formula	space group	method	remark	max-to-min anisotropy ratio of the phonon thermal conductivity at 300 K from r²SCAN BTE calculations	lattice thermal conductivity along the least conductive direction at 300 K (BTE, r2SCAN) [W m-1 K-1]	average κ_L at 300 K (BTE, r2SCAN) [W m-1 K-1]	mean phonon thermal conductivity κ_ph at 300 K and 20 nm grain size calculated with the r2SCAN functional [W m-1 K-1]
orthorhombic Gd₇Ni₂Te₂	Imm2, no. 44	Boltzmann equation in r2SCAN	without scattering by electrons or spins; metallic, and in good metals electrons carry most of the heat; the lattice part leaves out scattering by electrons, so may be too high	1.47	1.30	1.53	0.806